PBEsol on HSE06 geometries predicts that C_O-N_O in alpha-Al2O3 (charge +1, spin 1, about C1 symmetry, nucleus: Al with 5 O at 1.84 to 2.00 Å and 1 C at 2.14 Å, 2.14 Å from the atom with the most spin) (remark: the ground state is unsure; the isotropic part lacks core polarization) has a ²⁷Al Fermi contact coupling A_iso of 60.5 MHz and a ²⁷Al anisotropic hyperfine constant b (A∥ = a + 2b) of 6.15 MHz.
HSE predicts that a Cl_N center in w-AlN (charge +1, spin 1/2, about Cs symmetry, nucleus: Al with 4 N at 1.86 to 1.90 Å, 4.91 Å from the atom with the most spin, mean of 2 alike) (remark: the isotropic part lacks core polarization) has a ²⁷Al Fermi contact coupling A_iso of 35.4 MHz and a ²⁷Al anisotropic hyperfine constant b (A∥ = a + 2b) of 1.58 MHz.